Calculated properties

PBEsol run on Zn2MnNbO6 (P1) (remark: doubtful) finished: CBM effective mass = 1.06 mₑ
PBEsol run on HfSbTe (Immm), (100) surface, 3.8 Å film finished: specific surface energy = 1.0 J/m^2
HSE06 run on Zr6CO2 (#162), (10-10) slab, 19.5 Å thin film finished: theoretical VBM–CBM gap = 0.0 eV
PBEsol run on FrAuSe (#63), (100) slab, 10.9 Å thin film finished: ionization potential = 4.1 eV
r2SCAN run on Hg2Mg3STe3Se (#6) finished: crystal density = 5.216 g/cm³, mean distance to the closest neighbouring atom = 2.642 Å, lattice constant a = 7.687 Å, lattice parameter b = 4.448 Å, c-axis lattice parameter = 18.20 Å, conventional unit-cell parameter β = 97.97 degrees
r²SCAN+D3(BJ) run on HfPt2S6 (#148) finished: CBM effective mass = 1.06 mₑ
SevenNet-0 (machine-learned potential) run on La2Zn4Ga3Sn (#115), neutral Zn self-interstitial, 30 atoms per supercell, pure elements as reference (remark: doubtful) finished: defect formation energy = 1.0 eV
optB86b-vdW run on Na2TiO3, thin (001)-oriented layer, roughly 8 Å in thickness, outermost Na sites occupied by K finished: ionization potential = 4.2 eV
HSE12s run on Pt3Ag (#187), neutral C at an interstitial site, supercell size: 36 atoms finished: density of states within about 0.4 eV of the Fermi energy = 0.639 states/eV per atom
r2SCAN run on YScSb2 (P-3m1), neutral Y vacancy, 36-atom cell finished: density of states within about 0.4 eV of the Fermi energy = 0.247 states/eV per atom
r2SCAN run on RbNaCuP (#11) finished: volume per atom = 26 Å³ per atom
rVV10 run on Bi2Te3-type indium(III) telluride, Hg-on-In substitution, substituted fraction x = 1/14 finished: lattice constant a = 4.400 Å, c-axis lattice parameter = 28.65 Å, avg. dopant–NN distance (6 neighbors) = 3.111 Å, volume change per atom = -0.531 %